DFT results

Calculations on the (001) surface of HoCoC (space group P42/mmc) with DFT-r2SCAN yield an E$_{vac}$ − E$_{F}$ of 4.68 eV. With r²SCAN+rVV10, we obtain for Bi$_{2}$GeO$_{5}$ (space group Cmc2$_{1}$) a bulk modulus B of 80 GPa. Calculations on NaPb$_{2}$IO$_{6}$ (space group P2$_{1}$/c) with r²SCAN+rVV10 yield a net magnetic moment μ of 0.00 μ_B/atom. With DFT-HSE06, we obtain for the magnesium zirconium nitride MgZrN$_{2}$ (space group I4$_{1}$/amd) a calculated lowest direct bandgap of 1.59 eV. Calculations on the (201) face of tantalum chromium boride Ta$_{2}$CrB$_{2}$ (space group P4/mbm) (non-spin-polarized) with DFT-r2SCAN yield an E$_{vac}$ − E$_{F}$ of 4.59 eV. Calculations on the (310) face of Fe-Au compound Fe$_{7}$Au (space group Im$\bar{3}$m) with DFT-r2SCAN yield a specific surface energy of 2.11 J/m^2. With DFT-r2SCAN, we obtain for the Ta-Fe-Pt compound TaFePt$_{6}$ (space group P4/mmm) a maximum atomic magnetic moment μ$_{max}$ of 3.59 μB, a magnetization of 0.00 T, an absolute value of the spin polarization at E$_{F}$ of 0.00 % and a ferromagnetic stabilization energy relative to the lowest competing magnetic order of -59 meV per magnetic atom. Calculations on TlAsSe3 (space group P21) with r²SCAN+rVV10 yield an enthalpy of formation of -0.20 eV/atom. Calculations on NdZnSbO (space group P4/nmm) with DFT-r2SCAN (remark: no self-trapped carrier was found) yield a self-trapping energy of the hole polaron of 0.00 eV. Calculations on Ag$_{5}$GeO$_{4}$ (space group P2$_{1}$/c) with DFT-HSE06 yield a calculated lowest direct bandgap of 1.87 eV. Calculations on Ba2TiO4 (space group P21/c) with the study of doping limits (r²SCAN, against HSE06's band edges) yield an n-type Fermi-level pinning position below the conduction band edge of 0.32 eV and a p-type doping limit above the VBM of 1.13 eV. With DFT-r2SCAN, we obtain for Sc2Hf3N4 (space group C2/m) an enthalpy of formation of -1.83 eV/atom. Calculations on the hafnium zirconium nitride Hf$_{2}$ZrN$_{4}$ (space group Cmcm) with G0W0 from r²SCAN (with r²SCAN's spin-orbit coupling added) yield a calculated lowest direct energy gap at the G0W0 level including spin–orbit interaction of 0.94 eV and a calculated direct QP gap minus fundamental QP gap (G_0W_0, SOC included) of 0.25 eV. With DFT-r2SCAN, we obtain for the Fe-Co-Al compound FeCo$_{4}$Al$_{3}$ (space group P4/mmm) a current spin polarisation (positive for majority spin) of 55 %, a smallest principal plasma frequency of 3.66 eV, an ω$_{p}$ (maximum over directions) of 3.92 eV, a resistivity × mean free path (ρλ) of 18.8 10⁻¹⁶ Ω m², a best-axis ρλ product of 18.1 10⁻¹⁶ Ω m² and a resistivity times electron mean free path along the axis where the product is largest of 20.5 10⁻¹⁶ Ω m². Calculations on the strontium gallium oxide Sr$_{3}$Ga$_{2}$O$_{6}$ (space group R3c) with DFT-HSE06 yield a calculated E$_{gap}$ of 4.67 eV. Calculations on the Mn-Rh-Sn compound MnRh$_{36}$Sn$_{23}$ (space group R3) (non-spin-polarized) with DFT-r2SCAN yield a ρ$_{calc}$ of 10.17 g/cm3, a crystal binding energy relative to isolated atoms of 4.86 eV/atom and a total DOS at the Fermi energy of 0.638 per eV per atom.